First-principles data

At the r²SCAN ΔSCF on r²SCAN+rVV10 geometries level, a Cl atom (bonded to Si; accepting an H bond from O) of intact adsorbed SiCl4 on hydroxylated monoclinic HfO2(-111), with 2.3 terminal OH and 2.3 bridging OH per nm² (coverage 0.76 per nm²) (remark: not checked against measurements; at best metastable, as a reacted form is lower) shows a Cl 2p3/2 BE shift (reference: Cl attached to Si in SiCl4 vapor) of -2.51 eV, a Cl 2p3/2 XPS shift due to initial-state effects, relative to Si-bound Cl in SiCl4 vapor of -1.25 eV and a final-state component ΔE_final of the Cl 2p3/2 shift from Cl bonded to Si in SiCl4 gas of -1.26 eV.